DFT results

With DD-PBE0, we obtain for nitrogen incorporated in place of oxygen in an amorphous oxide of In, Ga and Zn in the atomic ratio 1:3:2 (oxygen site, original nearest neighbors: Ga 1.89 Å, Zn 1.99 Å, Zn 1.99 Å, Zn 2.00 Å) (remark: a learned potential made the glass; not checked against measurements, and a related check on crystals missed; a single hole may be bound too weakly; one site in one model) a transition level below conduction band (+1/0) of 1.15 eV, a transition level below conduction band (0/-1) of 1.69 eV, a transition level above valence band (+1/0) of 2.71 eV and a transition level above valence band (0/-1) of 2.17 eV.

With r2SCAN, we obtain for glassy VN (nonmagnetic calculation) (remark: a learned potential made the glass) a mean Bader charge of N of -1.55 e and a mean Bader charge of V of 1.55 e.

Calculations on the gas-phase dissociative electron attachment e⁻ + SbI2 → SbI + I⁻ with CCSD(T)//ωB97X-D3(BJ) (remark: not checked against measurements) yield a thermochemical threshold energy at 0 K of -1.02 eV.

With LAK on r2SCAN geometries, we obtain for an O atom (bonded to 3 Ga at 1.87 to 1.96 Å) in non-crystalline Ga-Zn oxide of metal composition Ga:Zn = 1:2 (defect-free, melt-quenched sample 1) (remark: such values missed their lab check; a learned potential made the glass) a quadrupole coupling C_Q of ¹⁷O of 5.67 MHz.